First-principles data

Compound & Space group & System & Method & Remark & Result \\
\hline
monoclinic LaY3S6 & P2_1/m, #11 & temperature: 300 & PBEsol & - & lattice thermal conductivity along the most conductive direction at 300 K from the Boltzmann transport equation with PBEsol 4.84 W/(m K); directionally averaged isotopically pure lattice thermal conductivity κ_lat at 300 K from the Boltzmann transport equation with the PBEsol functional 3.67 W/(m K); four-phonon scattering fraction for heat-carrying phonons at 300 K (BTE, PBEsol) 3.9 %; MFP above which phonons contribute half of κL at 300 K from the Boltzmann transport equation with PBEsol 39.0 nm; lattice thermal conductivity along the a axis at 300 K from the Boltzmann transport equation with the PBEsol functional 2.72 W/(m K); b-axis lattice thermal conductivity κ_lat at 300 K (PBEsol, phonon BTE) 4.84 W/(m K) \\
triclinic Cu3MgV4O14 & P1, #1 & temperature: 300 & PBEsol & without scattering by spins & lattice thermal conductivity along the most conductive direction at 300 K from the Boltzmann transport equation with PBEsol 1.90 W/(m K); directionally averaged isotopically pure lattice thermal conductivity κ_lat at 300 K from the Boltzmann transport equation with the PBEsol functional 1.55 W/(m K); lattice thermal conductivity along the a axis at 300 K from the Boltzmann transport equation with the PBEsol functional 1.52 W/(m K); b-axis lattice thermal conductivity κ_lat at 300 K (PBEsol, phonon BTE) 1.45 W/(m K); lattice thermal conductivity κl parallel to c at T = 300 K from Boltzmann transport calculations with the PBEsol functional 1.87 W/(m K) \\
monoclinic SrBiO3 & P2_1/c, #14 & temperature: 300 & PBEsol & - & lattice thermal conductivity along the most conductive direction at 300 K from the Boltzmann transport equation with PBEsol 1.85 W/(m K); directionally averaged isotopically pure lattice thermal conductivity κ_lat at 300 K from the Boltzmann transport equation with the PBEsol functional 1.78 W/(m K); four-phonon scattering fraction for heat-carrying phonons at 300 K (BTE, PBEsol) 18.6 %; MFP above which phonons contribute half of κL at 300 K from the Boltzmann transport equation with PBEsol 18.7 nm; lattice thermal conductivity along the a axis at 300 K from the Boltzmann transport equation with the PBEsol functional 1.81 W/(m K); b-axis lattice thermal conductivity κ_lat at 300 K (PBEsol, phonon BTE) 1.72 W/(m K) \\
trigonal CaSiTeO6 & P312, #149 & temperature: 300 & PBEsol & - & lattice thermal conductivity along the most conductive direction at 300 K from the Boltzmann transport equation with PBEsol 15.13 W/(m K); directionally averaged isotopically pure lattice thermal conductivity κ_lat at 300 K from the Boltzmann transport equation with the PBEsol functional 12.17 W/(m K); four-phonon scattering fraction for heat-carrying phonons at 300 K (BTE, PBEsol) 4.0 %; MFP above which phonons contribute half of κL at 300 K from the Boltzmann transport equation with PBEsol 41.4 nm; lattice thermal conductivity along the a axis at 300 K from the Boltzmann transport equation with the PBEsol functional 15.13 W/(m K); b-axis lattice thermal conductivity κ_lat at 300 K (PBEsol, phonon BTE) 15.13 W/(m K) \\
double perovskite La2MgGeO6 & - & temperature: 300 & PBEsol & - & lattice thermal conductivity along the most conductive direction at 300 K from the Boltzmann transport equation with PBEsol 2.52 W/(m K); directionally averaged isotopically pure lattice thermal conductivity κ_lat at 300 K from the Boltzmann transport equation with the PBEsol functional 2.06 W/(m K); four-phonon scattering fraction for heat-carrying phonons at 300 K (BTE, PBEsol) 21.7 %; MFP above which phonons contribute half of κL at 300 K from the Boltzmann transport equation with PBEsol 1.9 nm; lattice thermal conductivity along the a axis at 300 K from the Boltzmann transport equation with the PBEsol functional 1.80 W/(m K); b-axis lattice thermal conductivity κ_lat at 300 K (PBEsol, phonon BTE) 1.80 W/(m K) \\
tetragonal Hg3BeS4 & I-42m, #121 & temperature: 300 & PBEsol & - & lattice thermal conductivity along the most conductive direction at 300 K from the Boltzmann transport equation with PBEsol 1.06 W/(m K); directionally averaged isotopically pure lattice thermal conductivity κ_lat at 300 K from the Boltzmann transport equation with the PBEsol functional 0.99 W/(m K); four-phonon scattering fraction for heat-carrying phonons at 300 K (BTE, PBEsol) 34.0 %; MFP above which phonons contribute half of κL at 300 K from the Boltzmann transport equation with PBEsol 42.1 nm; lattice thermal conductivity along the a axis at 300 K from the Boltzmann transport equation with the PBEsol functional 1.06 W/(m K); b-axis lattice thermal conductivity κ_lat at 300 K (PBEsol, phonon BTE) 1.06 W/(m K) \\
huntite-type YGa3(BO3)4 & - & temperature: 300, grain: 20 & PBEsol & - & lattice thermal conductivity along the most conductive direction at 300 K from the Boltzmann transport equation with PBEsol 4.40 W/(m K); directionally averaged isotopically pure lattice thermal conductivity κ_lat at 300 K from the Boltzmann transport equation with the PBEsol functional 3.63 W/(m K); four-phonon scattering fraction for heat-carrying phonons at 300 K (BTE, PBEsol) 18.3 %; MFP above which phonons contribute half of κL at 300 K from the Boltzmann transport equation with PBEsol 6.9 nm; lattice thermal conductivity along the a axis at 300 K from the Boltzmann transport equation with the PBEsol functional 3.19 W/(m K); b-axis lattice thermal conductivity κ_lat at 300 K (PBEsol, phonon BTE) 3.19 W/(m K) \\
orthorhombic MgCo2Mn2O8 & Imm2, #44 & temperature: 300 & PBEsol & without scattering by spins & lattice thermal conductivity along the most conductive direction at 300 K from the Boltzmann transport equation with PBEsol 35.86 W/(m K); directionally averaged isotopically pure lattice thermal conductivity κ_lat at 300 K from the Boltzmann transport equation with the PBEsol functional 33.77 W/(m K); lattice thermal conductivity along the a axis at 300 K from the Boltzmann transport equation with the PBEsol functional 33.51 W/(m K); b-axis lattice thermal conductivity κ_lat at 300 K (PBEsol, phonon BTE) 35.86 W/(m K); lattice thermal conductivity κl parallel to c at T = 300 K from Boltzmann transport calculations with the PBEsol functional 31.48 W/(m K) \\
monoclinic In2Te2Se & Cc, #9 & temperature: 300 & PBEsol & - & lattice thermal conductivity along the most conductive direction at 300 K from the Boltzmann transport equation with PBEsol 1.51 W/(m K); directionally averaged isotopically pure lattice thermal conductivity κ_lat at 300 K from the Boltzmann transport equation with the PBEsol functional 1.20 W/(m K); four-phonon scattering fraction for heat-carrying phonons at 300 K (BTE, PBEsol) 23.2 %; MFP above which phonons contribute half of κL at 300 K from the Boltzmann transport equation with PBEsol 33.9 nm; lattice thermal conductivity along the a axis at 300 K from the Boltzmann transport equation with the PBEsol functional 1.37 W/(m K); b-axis lattice thermal conductivity κ_lat at 300 K (PBEsol, phonon BTE) 0.85 W/(m K) \\
rhombohedral CaGaTi(PO4)3 & R3c, #161 & temperature: 300 & PBEsol & - & lattice thermal conductivity along the most conductive direction at 300 K from the Boltzmann transport equation with PBEsol 1.79 W/(m K); directionally averaged isotopically pure lattice thermal conductivity κ_lat at 300 K from the Boltzmann transport equation with the PBEsol functional 1.73 W/(m K); four-phonon scattering fraction for heat-carrying phonons at 300 K (BTE, PBEsol) 29.7 %; MFP above which phonons contribute half of κL at 300 K from the Boltzmann transport equation with PBEsol 6.5 nm; lattice thermal conductivity along the a axis at 300 K from the Boltzmann transport equation with the PBEsol functional 1.79 W/(m K); b-axis lattice thermal conductivity κ_lat at 300 K (PBEsol, phonon BTE) 1.79 W/(m K) \\
tetragonal Be4Te3Se & P-4m2, #115 & temperature: 300, grain: 20 & PBEsol & - & lattice thermal conductivity along the most conductive direction at 300 K from the Boltzmann transport equation with PBEsol 49.50 W/(m K); directionally averaged isotopically pure lattice thermal conductivity κ_lat at 300 K from the Boltzmann transport equation with the PBEsol functional 65.70 W/(m K); four-phonon scattering fraction for heat-carrying phonons at 300 K (BTE, PBEsol) 8.4 %; MFP above which phonons contribute half of κL at 300 K from the Boltzmann transport equation with PBEsol 140.6 nm; lattice thermal conductivity along the a axis at 300 K from the Boltzmann transport equation with the PBEsol functional 49.50 W/(m K); b-axis lattice thermal conductivity κ_lat at 300 K (PBEsol, phonon BTE) 49.50 W/(m K) \\
ilmenite-type ZnGeO3 & R-3, #148 & temperature: 300 & PBEsol & - & lattice thermal conductivity along the most conductive direction at 300 K from the Boltzmann transport equation with PBEsol 9.50 W/(m K); directionally averaged isotopically pure lattice thermal conductivity κ_lat at 300 K from the Boltzmann transport equation with the PBEsol functional 8.54 W/(m K); four-phonon scattering fraction for heat-carrying phonons at 300 K (BTE, PBEsol) 10.8 %; MFP above which phonons contribute half of κL at 300 K from the Boltzmann transport equation with PBEsol 41.0 nm; lattice thermal conductivity along the a axis at 300 K from the Boltzmann transport equation with the PBEsol functional 9.50 W/(m K); b-axis lattice thermal conductivity κ_lat at 300 K (PBEsol, phonon BTE) 9.50 W/(m K) \\